DFT results

r²SCAN+rVV10//rev-vdW-DF2 gives the reaction Ti(CH3CH(CH3)O)4(g) + 5 Al(CH3)3(g) → TiAl(s) + 4 Al(CH3CH(CH3)O)(CH3)2(g) + 7/3 CH3CCH(g) + 35/6 H2(g) (remark: this method missed its lab check, putting depositions too far uphill) a ZPE-uncorrected reaction energy (electronic energies only) of 7.40 eV, a Gibbs free energy of reaction at 200 °C and 1 bar partial pressure of each gas of 3.12 eV, a Gibbs free energy of reaction at 300 °C and 1 bar partial pressure of each gas of 2.42 eV and a Gibbs free energy of reaction at 400 °C and 1 bar partial pressure of each gas of 1.72 eV.